DFT results

At the DFT-r2SCAN level, Zn2Ga2Sn2Bi5Sb in No. 5 shows a formation energy of 0.02 eV/atom. At the rVV10 level, HfZrPtSe6 in P3m1 (+1.12% shear strain between [11-20] and [1-100]) shows a lowest optical phonon at the zone centre (negative if imaginary) of 20.19 cm⁻¹. At the MACE-MPA-0 (machine-learned potential) level, BaMgAgBi in F-43m (remark: without LO-TO splitting) shows a highest zone-center phonon frequency of 120 cm-1. At the rSCAN level, RbSrBi intermetallic in No. 129 shows a formation energy of -0.85 eV/atom. At the DFT-PBEsol level, ordered Cd0.8Mg0.2Se in No. 119 shows a mean electron effective mass of 0.08 m_e. At the vdW-DF3-opt2 level, Pt2IrAg intermetallic in No. 47 shows a volume of 15.4 Å³/atom. At the r2SCAN+D3(BJ) level, As4O2SeS3 in No. 1 shows a formation energy of -0.51 eV/atom. At the DSH level, the lead zinc iodide Pb2ZnI6 in No. 162 shows a calculated smallest direct gap of 3.691 eV.